{"formula": "ordered Ga₀.₇₅Al₀.₂₅Sb", "sg": "P4̄3m", "case": "Sb vacancy", "xc": "DD-RSH-CAM", "transition level above valence band (+1/-1) [eV]": 0.27, "transition level below conduction band (+1/-1) [eV]": 0.83, "transition level above valence band (-1/-3) [eV]": 0.78, "transition level below conduction band (-1/-3) [eV]": 0.31}
{"formula": "Ba₂Si₃O₈ (dibarium trisilicate)", "sg": "P2₁", "case": "interstitial Ba, under the most favorable growth conditions for the defect", "xc": "r2SCAN with HSE06 band edges", "remark": "further charges may be stable", "formation energy with Fermi level in mid gap [eV]": 1.41}
{"formula": "PtAu₂Sb₆", "sg": "P3̄1m", "case": "197Au Mössbauer effect", "xc": "r2SCAN+rVV10", "quadrupole splitting (Au) [mm/s]": -0.14, "field gradient Vzz (Au) [×10²¹ V/m²]": -1.30, "field gradient's asymmetry (Au)": 0.00}
{"formula": "Cu₂HfTe₃", "sg": "C2/m", "xc": "r2SCAN with spin–orbit coupling", "remark": "The undoped crystal's own electrons and holes change the coefficient by 10 μV/K or more up to 10¹⁹ per cm³ at 300 K, up to 10¹⁹ at 600 K and up to 10²⁰ at 900 K, and the second set's often at heavier doping and lower temperature too. Those values, of which some even have their sign reversed, hang on the gap, and on giving electrons and holes the same relaxation time. r2SCAN usually makes a gap too narrow. HSE06 gives these bands a gap of 0.41 eV", "undoped Seebeck coefficient (best conducting, 600 K) [μV/K]": -4, "undoped Seebeck coefficient (second, 900 K) [μV/K]": 8}
{"formula": "Rb₂NpIr₃O₁₂", "sg": "R3̄m", "xc": "DFT-r2SCAN", "field gradient Vzz (Ir) [×10²¹ V/m²]": 29.4, "field gradient's asymmetry (Ir)": 0.63}
{"formula": "Y₂Pt₆Ge", "sg": "P3̄m1", "xc": "DFT-r2SCAN", "field gradient Vzz (Pt) [×10²¹ V/m²]": -17.2, "field gradient's asymmetry (Pt)": 0.08}
{"formula": "RhSi₃P₃", "sg": "P2₁", "xc": "r2SCAN with spin–orbit coupling", "undoped Seebeck coefficient (600 K) [μV/K]": -149}
{"formula": "LaVO₄ (lanthanum vanadate)", "sg": "P2₁/c", "case": "interstitial vanadium", "xc": "r2SCAN with HSE06 band edges", "classical barrier to nonradiative capture (hole capture at charge +2) [eV]": 0.84}
{"formula": "Ca₂Pt₄AuSi₃", "sg": "P4̄m2", "case": "197Au Mössbauer effect", "xc": "DFT-r2SCAN", "quadrupole splitting (Au) [mm/s]": -0.10, "field gradient Vzz (Au) [×10²¹ V/m²]": -0.94, "field gradient's asymmetry (Au)": 0.00}
{"formula": "Mg₂NiIrAs₂", "sg": "Ibam", "case": "193Ir Mössbauer effect", "xc": "DFT-r2SCAN", "quadrupole splitting (Ir) [mm/s]": -0.88, "field gradient Vzz (Ir) [×10²¹ V/m²]": -5.68, "field gradient's asymmetry (Ir)": 0.21}
{"formula": "V₃MoMn₂", "sg": "P4/mmm", "xc": "r2SCAN with spin–orbit coupling", "orbital moments (spins along c, Mn) [μB]": 0.011, "orbital moments (spins along a, Mn) [μB]": 0.010}
{"formula": "interface between SiO₂ and Si (110), graded model", "xc": "r2SCAN with HSE06 band edges", "remark": "the glass was annealed by switching bonds; this method missed its lab check", "hole barrier [eV]": 3.62, "photoemission threshold [eV]": 3.56}
{"formula": "monoclinic AlGa₃N₄ (010) [wurtzite (11-20)] with a eulytine-type Bi₄Ge₃O₁₂ (100) overlayer", "xc": "r2SCAN+rVV10 with HSE06 band edges", "remark": "this method missed its lab check", "conduction offset (film less substrate) [eV]": -0.12}
{"formula": "2H-molybdenum disulfide", "sg": "P6₃/mmc", "case": "interstitial Cr", "xc": "r2SCAN+rVV10 with HSE06 band edges", "remark": "further charges may be stable", "transition level above valence band (+2/+1) [eV]": 0.21, "transition level below conduction band (+2/+1) [eV]": 1.27}
{"formula": "Sr3ScTi2O9", "sg": "P-3m1", "xc": "DFT-r2SCAN", "Curie temperature [K]": 59}
{"formula": "Gd₂YIrAu₂In₃", "sg": "Amm2", "xc": "DFT-r2SCAN", "field gradient's asymmetry (Gd)": 0.82}
{"formula": "Mn₂Ni₄Zn₂C", "sg": "I4/mmm", "xc": "r2SCAN with spin–orbit coupling", "orbital moments (spins along c, Mn) [μB]": 0.016, "orbital moments (spins along c, Ni) [μB]": 0.024, "orbital moments (spins along c, C) [μB]": 0.007, "orbital moments (spins along a, Mn) [μB]": 0.012}
{"formula": "TlCuPS3", "sg": "P21/c", "case": "holes", "xc": "r2SCAN with spin–orbit coupling", "remark": "The holes are so heavy that they may hop rather than move in bands, which the calculation assumes", "highest power factor over relaxation time (300 K) [×10¹⁰ W/(m K² s)]": 8.3, "highest power factor over relaxation time (600 K) [×10¹⁰ W/(m K² s)]": 8.2, "highest power factor over relaxation time (900 K) [×10¹⁰ W/(m K² s)]": 9.0}
{"formula": "HfO2", "sg": "Pca21", "case": "Li on Hf's site, in the growth that favours it most", "xc": "r2SCAN with HSE06 band edges", "formation energy with Fermi level in mid gap [eV]": -0.14}
{"formula": "C₁₆H₉NO₂S", "sg": "P1̄", "xc": "r2SCAN+rVV10 shifted to the HSE06 gap", "Abbe number": 7.9}
{"formula": "Ti4VFe", "sg": "C2/m", "xc": "r2SCAN with spin–orbit coupling", "orbital moments (spins along [0.35 0 1], V) [μB]": -0.020, "orbital moments (spins along [0.35 0 1], Fe) [μB]": 0.025, "orbital moments (spins along b, Fe) [μB]": 0.028}
{"formula": "MnFe₄SiB₂", "sg": "I4/mcm", "xc": "r2SCAN with spin–orbit coupling", "orbital moments (spins along c, Mn) [μB]": 0.021, "orbital moments (spins along c, Fe) [μB]": 0.046, "orbital moments (spins along c, Si) [μB]": -0.002, "orbital moments (spins along a, Mn) [μB]": 0.017, "orbital moments (spins along a, Fe) [μB]": 0.043, "orbital moments (spins along a, Si) [μB]": -0.001}
{"formula": "VPdAl₂", "sg": "P4/mmm", "xc": "DFT-r2SCAN", "energy above hull [meV/atom]": 61}
{"formula": "La2Ti4O11", "sg": "C2/c", "case": "electrons", "xc": "HSE06 with spin–orbit coupling", "remark": "The electrons are so heavy that they may hop rather than move in bands, which the calculation assumes", "Seebeck coefficient at 300 K (doping 1e+21 per cm³) [μV/K]": -159}
{"formula": "Cu2ScInO4", "sg": "P-3m1", "case": "Zr on Sc's site, in the growth that favours it most", "xc": "r2SCAN with HSE06 band edges", "remark": "further charges may be stable", "formation energy with Fermi level at valence band top (charge +1) [eV]": -0.26}
{"formula": "BaIr₂Zn₃", "sg": "Cmcm", "xc": "DFT-r2SCAN", "field gradient Vzz (Ir) [×10²¹ V/m²]": -37.7, "field gradient's asymmetry (Ir)": 0.33}
{"formula": "ZnPtF6", "sg": "R-3", "xc": "DFT-r2SCAN", "hole polaron mass [m_e]": 16}
{"formula": "Ca2VO3", "sg": "Immm", "xc": "r2SCAN with spin–orbit coupling", "magnetic anisotropy constant [MJ/m³]": 0.040, "magnetic anisotropy energy [meV per magnetic atom]": 0.019}
{"formula": "tetragonal SrHBr (001) deposited on cubic C (111)", "xc": "r2SCAN+rVV10", "work of separation [J/m²]": 0.36, "shortest distance across [Å]": 3.34}
{"formula": "CsYb₂F₇", "sg": "Cmmm", "xc": "DFT-r2SCAN", "nearest neighbours (Yb–F) [Å]": 2.16, "nearest neighbours (Cs–F) [Å]": 3.05}
{"formula": "ZnTe (001) covered by Yb₃Si₅", "xc": "DFT-r2SCAN", "interface energy [J/m²]": 0.49}
{"formula": "Ba₃Rh(CN)₃", "sg": "P6₃/m", "case": "temperature: 300 K", "xc": "DFT-r2SCAN", "four phonon percent of heat carrying phonons scattering": 17, "tunnelling percent of conductivity": 7}